DFT results

We ran r2SCAN+rVV10 on the band of the C-H stretch of CH2 bonded to two Mo and N (the higher in wavenumber of 2 such; one mode per cell) at the reacting site after the step NMe2* → MeN=CH2* + H* (earlier: NMe2 is adsorbed alone) on pristine Mo(110) slab (in-plane cell area of 1.1 nm²) (remark: such values missed their lab check in r2SCAN+rVV10; the product may have lower forms) and found that its vibrational frequency in the harmonic approximation is 2989 1/cm, its anharmonic wavenumber estimated from a Morse potential is 2852 1/cm and its harmonic band position after H → D exchange is 2194 1/cm.
We ran rev-vdW-DF2 on the reaction Sc(Me-amd)Cp2* → ScCp2* + Me-amd* on Sc/Si-terminated ScSi(010) (axes c < a < b) (Me-amd: N,N'-dimethylacetamidinate) (remark: this method missed its lab check) and found that its saddle-point energy with respect to the gaseous reactant is -1.75 eV.
When the band of the Hf-N stretch of NH2 bonded to two Hf (one mode per cell) at the reacting site after the step N-H* + MoO2Cl2 → N-MoO2Cl* + HCl on aminated monoclinic HfO2(001) with 3.8 bridging NH2 and 3.8 bridging OH per square nanometre (in-plane cell area of 1.1 nm²) is calculated with rev-vdW-DF2 (remark: such values missed their lab check in r2SCAN+rVV10; the product may have lower forms; less sure, as it couples to atoms that were held), the vibrational frequency in the harmonic approximation is 490 1/cm.
When the gas-phase silylation MgCp2 + SiH4 → Mg(SiH3)Cp + CpH is calculated with transition-state theory with Eckart tunneling on PBE0-D3(BJ)//ωB97X-D3(BJ) (remark: not checked against measurements), the decadic logarithm of the reaction rate constant in cm³ per molecule per second at 100 °C in the high-pressure limit is -30.1, the decadic logarithm of the reaction rate constant in cm³ per molecule per second at 200 °C in the high-pressure limit is -26.3, the decadic logarithm of the reaction rate constant in cm³ per molecule per second at 300 °C in the high-pressure limit is -23.8 and the decadic logarithm of the reaction rate constant in cm³ per molecule per second at 400 °C in the high-pressure limit is -21.9.
We ran optB88-vdW//rev-vdW-DF2 on the reaction RhCp(CO)2* → Rh(CO)2* + (Cp)* on Rh(211) precovered with 7.3 CO per nm² (1.78 nm² cell) (remark: the same calculation in rev-vdW-DF2 missed its lab check on clean surfaces' barriers; the barrier may be too high, as the path starts above the reactants' lowest state) and found that its barrier height from the adsorbed reactant to the transition state is 0.85 eV and its saddle-point energy with respect to the gaseous reactant is -2.56 eV.
When the band of the Si-N stretch of NH2 bonded to Si (2 modes per cell) at the reacting site after the step N-H* + SiMe3(NMe2) → N-SiMe3* + HNMe2 on Si(100)-2×1 saturated with one NH2 and one H per dimer (NH2 groups aligned on one side of the row) (in-plane cell area of 1.2 nm²) is calculated with r2SCAN+rVV10 (remark: the product may have lower forms), the avg. bond length (stretching bonds) is 1.751 Å and the longitudinal interatomic force constant (Cartesian IFC) of the bond is 18.9 eV/Å².
When an Al atom (in C4H10Al; bonded to 2 C, and to N and Ti of the surface) of the adsorbed product of the step AlEt3 → AlEt2* + Et* on clean TiN(100) surface (θ = 0.86 nm⁻²) is calculated with PBEsol ΔSCF on r2SCAN+rVV10 geometries (remark: its lab check passed, but had no case like this; its calibration, in a metal, may not carry over; the product may have lower forms), the Al 2p3/2 core-level binding energy relative to EF (calibrated against one experimental peak) is 72.48 eV.
When Sr on Y's site in YAl3N4 in Cm (an ordered alloy) is calculated with DD-RSH-CAM, the r_min(Sr–N), charge state q = +3 is 2.22 Å, the Δr(Sr) from the lattice site, q = +3 is 0.28 Å, the r_min(Sr–N), charge state q = +1 is 2.24 Å, the Δr(Sr) from the lattice site, q = +1 is 0.19 Å, the r_min(Sr–N), charge state q = 0 is 2.25 Å and the Δr(Sr) from the lattice site, q = 0 is 0.16 Å.
We ran r2SCAN+rVV10 on monoclinic (P21/c) ZrO2 with uncompensated vacancies on 1.56% of the O sites (clamped to the polar phase's (001) plane at 0% biaxial strain, in its own lowest orientation, Zr32O63 cell) (remark: not checked against measurements) and found that its total energy difference with respect to the Pca2_1 ferroelectric film is -25.1 meV per formula unit.
We ran r2SCAN meta-GGA on a Ga atom (neighbours O at 1.87, 1.87 and 1.93 Å; H at 1.55 Å; nearest metal Zn at 2.80 Å; 1.55 Å from the defect) at an O vacancy holding two H (charge 0; as two H on metals; the missing O was bonded to 2 Ga and 1 Zn; nearest metals Ga at 1.7 Å, Ga at 1.9 Å, Zn at 2.0 Å, Zn at 3.0 Å and Ga at 3.1 Å) in a-Ga-Zn-O (cation ratio Ga:Zn = 2:1) (remark: such values missed their lab check; a learned potential made the glass) and found that its C_Q(⁷¹Ga) is -25.1 MHz and its asymmetry ηQ of the quadrupole coupling tensor is 0.25.
We ran DD-RSH-CAM on manganese substituting for molybdenum in 2H-molybdenum disulfide (remark: less sure for a partly filled d or f shell; a charge may not be stable; this method missed its lab check) and found that its E_CBM - E(1-/2-) is 0.24 eV.
We ran rev-vdW-DF2 on an ordered monolayer of the thiol C11H25NS (R-SH → RS* + ½ H2, R = 11-aminoundecyl) on pristine (111) facet of Ni (packing density 5.5 molecules/nm², 2 per supercell) (remark: this kind of calculation missed its lab check; such changes were mostly too negative) and found that its work function shift ΔΦ on coating is -1.68 eV.
We ran GGA-PBEsol on the band of the antisymmetric C-H stretch of CH3 bonded to Si (6 modes per cell) at the reacting site after the step O-H* + SiMe3(NMe2) → O-SiMe3* + HNMe2 on (0001)-oriented β-Si3N4 with 6.0 OH and 6.0 NH surface species per nm² (in-plane cell area of 1.5 nm²) (remark: the product may have lower forms) and found that its avg. bond length (stretching bonds) is 1.104 Å.
We ran RPBE//rev-vdW-DF2 on CCHCHCC adsorbed on Ir(211) precovered with 3.7 O per nm² (1.09 nm² cell) (remark: the same calculation in rev-vdW-DF2 missed its lab check on clean surfaces) and found that its formation energy w.r.t. CH4(g) + H2(g) is 7.65 eV and its shift in adsorption energy vs. the clean surface (positive if weaker) is 0.93 eV.
When an In-site vacancy near the interface of Al2O3 atop In-terminated InP(001) (interface 1 (Al2O3 on the upper cation-terminated (001) face of InP), 3.5 Å into InP, bonded to 4 P) is calculated with HSE06 hybrid DFT (remark: one site in one model; the defect moves or rebonds away from this site), the net spin magnetic moment in charge state +1 is 0.00 Bohr magnetons and the shortest P···P separation across the vacancy, charge state +1 is 2.26 Å.
We ran r2SCAN+rVV10 on a top Si atom (originally bonded to 4 O) carrying 2 acnac (the surface has 2 H on its O atoms; acnac = 4-iminopent-2-en-2-olate) on amorphous SiO2 with 1.4 free OH per nm² (surface area of 1.45 nm² per cell) (remark: a state may be metastable; another Si also takes a fifth neighbour, which the equation doesn't show; one patch of a glass that a learned potential made; the site is in a strained three-membered ring; the surface is metastable, as it has a lower form) and found that its Si atom outward displacement is 1.52 Å and its no. of Si-surface bonds left is 1.